Ge_2O≡Ge dangling bond near the Ge(001)/GeO2 interface, 0.9 Å into the Ge from interface 1, total charge 0, reaction: Ge-H + H2O → Ge-OH + H2 by RPBE (remark: one path at one site in one model; an end point may not be fully relaxed; more than one step, with one saddle converged; the path dips below its start; not checked against measurements) → forward barrier 0.69 eV
V_O near the a-SiO2/a-InGaZnO4 interface, 3.1 Å into the amorphous InGaZnO4 from interface 2, total charge 0, reaction: the O vacancy + H2 → 2 H on its cations by r²SCAN+rVV10 (remark: one path at one site in one model; an end point may not be fully relaxed; more than one step, with one saddle converged; the path dips below its start; the reactants have a lower arrangement; not checked against measurements) → forward barrier 0.15 eV
a Si dangling bond (backed by two Ge and one Si) near the interface of HfO2/SiO2 on Si0.75Ge0.25(001) strained to Si, 0.6 Å into the Si0.75Ge0.25 from interface 4, the lower (001) face of Si0.75Ge0.25 against SiO2, total charge 0, reaction: Si• + HCl → Si-Cl + H by HISS (remark: one path at one site in one model; a route with other bond changes is lower; the released atom ends up bonded, not free; not checked against measurements) → forward barrier 0.71 eV, reverse barrier 1.01 eV
Si_2O≡Si dangling bond near the Si(001)/Al2O3 interface, 0.6 Å into the Si from interface 1, the upper (001) face of Si against Al2O3, total charge 0, reaction: Si-H → H in one of that atom's back bonds by HISS (remark: one path at one site in one model; the same calculation in HSE06 missed its lab check) → forward barrier 2.28 eV, reverse barrier 0.11 eV, reaction energy (final less initial state) 2.16 eV
regular zinc-oxygen bond near the interface of amorphous HfO2 on amorphous InGaZn4O7, 0.2 Å into the amorphous HfO2 from interface 1, total charge 0, reaction: Zn-O + H2 → Zn-H + H-O by RPBE (remark: one path at one site in one model; an end point may not be fully relaxed; the reactants have a lower arrangement; not checked against measurements) → forward barrier 0.34 eV, reaction energy (final less initial state) -0.67 eV
O vacancy near the a-SiO2/monolayer-MoS2 interface, 2.5 Å into the amorphous SiO2 from interface 1, total charge 0, reaction: Si-Si + H2O → Si-OH + H-Si by RPBE (remark: one path at one site in one model; the reactants have a lower arrangement; not checked against measurements) → forward barrier 1.09 eV, reaction energy (final less initial state) -1.97 eV
N dangling bond (backed by two Si) near the interface of nitrided SiO2 on Si0.75Ge0.25(110) strained to Si, 0.3 Å into the amorphous SiO2 from interface 2, total charge +1, reaction: N-H → bare N + H in a nearby bond by HISS (remark: one path at one site in one model; the bonds that change differ from those named; a carrier stays in the bands, so the reacting atoms have another charge; not checked against measurements) → forward barrier 3.49 eV
Si_2O≡Si dangling bond near the Si(001)/SiO2 interface, 1.2 Å into the Si from interface 1, total charge 0, reaction: Si-H + HF → Si-F + H2 by HSE06 (remark: one path at one site in one model; the reactants have a lower arrangement; not checked against measurements) → forward barrier 1.03 eV, reaction energy (final less initial state) -1.31 eV
near-interface N vacancy in Si3N4/Si(001), 0.3 Å into the amorphous Si3N4 from interface 1, total charge +1, reaction: among the atoms of the N vacancy + H2, a step that breaks H-H and forms Si-H, Si-N and Si-H by r2SCAN (remark: one path at one site in one model; a more direct path may be much lower; not checked against measurements) → forward barrier 0.09 eV, reverse barrier 2.30 eV
a regular O atom near the interface of amorphous Al2O3 on amorphous In3GaZn2O8, 1.1 Å into the amorphous In3GaZn2O8 from interface 1, total charge +1, reaction: O-H → H on another O, sought towards the channel's middle by HSE06 (remark: one path at one site in one model; may include a change elsewhere in the stack; not checked against measurements) → forward barrier 1.87 eV, reverse barrier 0.52 eV, reaction energy (final less initial state) 1.34 eV
regular O atom near the interface of amorphous Al2O3 on ZnO(11-20), 2.1 Å into the amorphous Al2O3 from interface 1, total charge +1, reaction: O-H → H on another O, sought towards the channel's middle by r2SCAN (remark: one path at one site in one model; the bonds that change differ from those named; not checked against measurements) → forward barrier 1.55 eV, reverse barrier 1.62 eV, reaction energy (final less initial state) -0.07 eV
an N dangling bond (backed by three Ga) near the interface of SiO2 on the polar faces of Al0.25Ga0.75N, 0.9 Å into the Al0.25Ga0.75N from interface 2, the N face, (000-1), of Al0.25Ga0.75N against SiO2, total charge 0, reaction: N• + H2 → N-H + H by HSE06 (remark: one path at one site in one model; a route with other bond changes is lower; a higher saddle may be missing; not checked against measurements) → forward barrier 1.09 eV, reverse barrier 1.51 eV